{"compound": "α-cristobalite SiO2(101) with 4.9 single silanols per nm²", "system": "loss peak (mostly the O-H stretch of OH bonded to Si) in the infrared difference spectrum (after less before, reacting groups only, field normal to the surface, 20 cm-1 line width) of the step O-SiH2I* + H2O → O-SiH2(OH)* + HI (earlier: SiH2I2 binds at O-H and loses I as HI), 1.6 nm² cell", "method": "r2SCAN+rVV10", "remark": "not checked against measurements; the product may have lower forms", "loss of infrared intensity per cell, expressed as that of a single line of equal height [km/mol]": 38}
{"compound": "amorphous InGaZnO4 with 6.9 OH per nm²", "system": "loss peak (mostly the symmetric C-H stretch of CH2 bonded to C and N) in the infrared difference spectrum (after less before, reacting groups only, field normal to the surface, 20 cm-1 line width) of the step O-H* + O-SiH2(NEt2)* → (O)2SiH2* + HNEt2 (earlier: SiH2(NEt2)2 binds at O-H and loses NEt2 as HNEt2), 1.2 nm² cell", "method": "r2SCAN+rVV10", "remark": "not checked against measurements; one small patch, and a learned potential made the glass; the product may have lower forms", "loss of infrared intensity per cell, expressed as that of a single line of equal height [km/mol]": 27}
{"compound": "Si(110) covered with hydrogen except at the reacting site", "system": "loss peak (mostly the Si-H stretch of SiH bonded to three Si) in the infrared difference spectrum (after less before, reacting groups only, field normal to the surface, 20 cm-1 line width) of the step SnCl4(g) → SnCl3* + Cl* (at two bonded surface atoms (bare Si and bare Si)), cell area 1.3 nm²", "method": "r2SCAN+rVV10", "remark": "not checked against measurements; the product may have lower forms", "loss of infrared intensity per cell, expressed as that of a single line of equal height [km/mol]": 29}
{"compound": "amorphous HfO2 with 6.7 OH per nm²", "system": "loss peak (mostly the bend of OH bonded to two Hf) in the infrared difference spectrum (after less before, reacting groups only, field normal to the surface, 20 cm-1 line width) of the step O-H* + O-HfCl3* → (O)2HfCl2* + HCl (earlier: HfCl4 binds at O-H and loses Cl as HCl), 1.2 nm² cell", "method": "r2SCAN+rVV10", "remark": "not checked against measurements; one small patch, and a learned potential made the glass; the product may have lower forms", "loss of infrared intensity per cell, expressed as that of a single line of equal height [km/mol]": 5.1}
{"compound": "clean Mo(110)", "system": "loss peak (mostly the symmetric N-H stretch of NH2 bonded to two Mo) in the infrared difference spectrum (after less before, reacting groups only, field normal to the surface, 20 cm-1 line width) of the step NH2* → NH* + H* (earlier: NH2 is adsorbed alone), cell area 1.1 nm²", "method": "r2SCAN+rVV10", "remark": "not checked against measurements; the product may have lower forms", "loss of infrared intensity per cell, expressed as that of a single line of equal height [km/mol]": 1.7}